First-principles data

Mg$_{5}$ZnIn$_{2}$ [C2/m], neutral In-site vacancy, 32 atoms per supercell, pure elements as reference / r2SCAN+SOC (remark: doubtful: it includes the strain energy of another functional's geometry) / E$_{form}$: 0.79 eV
SrScPO [Pmc2$_{1}$], S on the O site, 1 out of 8 / MACE-MPA-0 (machine-learned potential) / substitution energy E$_{sub}$: 3.16 eV